First-principles data

When LaLuV<sub>2</sub>O<sub>8</sub> [I-4m2, No. 119] is calculated with PET-MAD-S 1.6 (machine-learned potential), the compression modulus is 117 GPa. When Ba<sub>3</sub>NP [Pm-3m, No. 221] is calculated with MACE-MPA-0 (machine-learned potential), the compression modulus is 37 GPa. We ran r²SCAN+rVV10 on Ga<sub>3</sub>P<sub>2</sub>As [P3m1, No. 156] and found that its compression modulus is 85 GPa. We ran DFT-LDA on Ga<sub>3</sub>As<sub>2</sub>Sb [I-4m2, No. 119] (using the Al<sub>3</sub>As<sub>2</sub>Sb cell parameters) and found that its compression modulus is 63 GPa.